adsorbate-free Au(111) surface, ordered monolayer of the thiol C18H38S (R-SH → RS* + ½ H2, R = octadecyl), packing density 4.58 molecules/nm², 1 per supercell by r²SCAN+rVV10 on rev-vdW-DF2 geometries (remark: not checked against measurements; without the metal adatoms that real thiolates bind; without the herringbone reconstruction) -> average reaction energy per adsorbate (uncoated surface and gas as reference, negative = favourable) -2.11 eV
half-Heusler MgNiSb, r2SCAN-relaxed structure by r²SCAN+SOC -> ballistic conductance per unit area across the (001) plane 0.687 ×10¹⁵ S/m², ballistic conductance per unit area across the (110) plane 0.683 ×10¹⁵ S/m², ballistic conductance per unit area across the (111) plane 0.726 ×10¹⁵ S/m²
elemental silicon, Sb–Au complex (SbSi–AuSi), total magnetic moment 2 μB for q = 0 and 1 μB for q = -1 by HISS + one-dimensional multiphonon theory with HSE06 coupling (remark: the spin is unsure; from an extrapolated curve; such values missed their lab check badly, and real capture can be far faster) -> direct non-radiative multiphonon capture cross-section for electrons at room temperature, defect initially in charge state 0 5.5e-18 cm²
IrGe (Pnma), r²SCAN meta-GGA geometry, axes labelled c, a, b from longest to shortest by HSE06 + Boltzmann transport with a constant mean free path (remark: the same calculation in r2SCAN missed its lab check; so anisotropic that a polycrystal's value can lie far from the mean) -> Hall carrier concentration n_H at 295 K (from the magnitude of the mean R_H) 3.63 ×10²² cm⁻³, carrier Hall mobility normalised to a mean free path of 1 nm at 295 K 1.49 cm2/V·s
a free-standing (010) film of 2 cation layers cut from monoclinic (P21/c) HfO2, bare by r²SCAN+rVV10 (remark: not checked against measurements; it may have no barrier to the lower form; only metastable) -> surface energy (mean of both faces) 2.58 J/m2, ΔE vs. bulk monoclinic (P21/c) 2120.8 meV per cation, E − E_min (E_min: lowest energy found for this film) 1130 meV per cation, vacuum-level difference ΔE_vac between the two sides (absolute value) 0.01 eV
amorphous SiO2 film surface with an areal OH density of 4.1/nm², HfCl4 adsorbed on a full inhibitor layer of trimethoxy(propyl)silane (bound by Si(nPr)(OMe)3 + H* → SiC5H13O2* + CH4O; 2.8 per nm²), 1.45 nm² supercell, gas pressure 10 Pa by transition-state theory on ωB97M-V//r²SCAN+rVV10 (remark: not checked against measurements; one patch of a glass that a learned potential made; the slab has a lower form; with estimated vibrations) -> log10 of the equilibrium site occupancy (fraction of sites) by the intact molecule at 250 °C, neglecting reactions -4.7
amorphous InGaZnO4, O atom (bonded to 1 In, 1 Ga and 1 Zn; 3.08 Å from the defect) at an O vacancy holding one H (charge -1; as H on metal; the missing O was bonded to 2 In, 1 Ga and 1 Zn; nearest metals In at 1.6 Å, In at 2.0 Å, Zn at 2.2 Å, Ga at 3.3 Å and Ga at 3.4 Å) by LAK on r²SCAN geometries (remark: such values missed their lab check; a learned potential made the glass; metals trap two of the electrons, and in HSE06 such forms are almost never as stable as charge +1) -> C_Q (e²qQ/h) of ¹⁷O 4.41 MHz
gas-phase reaction Si(CF3)(NMe2)3 → Si(NMe2)3 + CF3 by a collision-limit estimate on r²SCAN-D4//PBE0-D3(BJ) (remark: not checked against measurements) -> log10 of an upper bound on the high-pressure rate constant in s⁻¹ at 200 °C -19.3, log10 of an upper bound on the high-pressure rate constant in s⁻¹ at 300 °C -12.5, log10 of an upper bound on the high-pressure rate constant in s⁻¹ at 400 °C -7.7
an isolated pair of neutral Cl and Au atoms, lowest electronic state found, head-on collision, by centre-of-mass energy by scalar-relativistic ωB97M-V (remark: not checked against measurements) -> classical turning point at 1000 eV 0.609 Å, classical turning point at 3000 eV 0.428 Å
beta-gallium sesquioxide, S-on-O substitution (SO), orientation-averaged, 1×10²⁰ cm⁻³ neutral defects on three-coordinate oxygen sites bonded to two octahedral gallium atoms by PBEsol (partly with r²SCAN force constants) + T-matrix and Boltzmann transport (remark: the same calculation in r2SCAN missed its lab check; probably a little high, from the phonon mesh) -> lattice thermal conductivity reduction at room temperature 6.8 %, extra thermal resistivity at room temperature 4.3 m K/kW
amorphous Si3N4 with 4.3 NH2 and 4.3 NH per nm², reaction [C5H7O2]* + RuCpEt(CO)2 → [C5H7O2]Ru(C5H5)Et(CO)* + CO (RuCpEt(CO)2 = dicarbonyl(cyclopentadienyl)(ethyl)ruthenium) at a full inhibitor layer of acetylacetone (enol) (bound by Hacac + NH2* → C5H7O2* + NH3; 3.4 per nm²), less one molecule per cell,, 1.16 nm² cell by r²SCAN+rVV10 (remark: not checked against measurements; its edge-sharing tetrahedra may be unusually reactive; one patch of a glass that a learned potential made; the separated products may be too high; the slab has a lower form) -> reaction energy from the separated reactants to the separated products 1.10 eV
amorphous In-Ga-Zn oxide (In:Ga:Zn = 2:1:2), O atom (bonded to 2 In and 2 Zn; 2.88 Å from the defect) at interstitial H (charge -1; as H on metal; nearest metals In at 1.8 Å, In at 2.0 Å, In at 3.0 Å, Ga at 3.0 Å and Zn at 3.2 Å) by LAK on r²SCAN geometries (remark: such values missed their lab check; a learned potential made the glass; usually not the lowest form at this charge; the sign means little, as η is near 1) -> C_Q (e²qQ/h) of ¹⁷O 1.32 MHz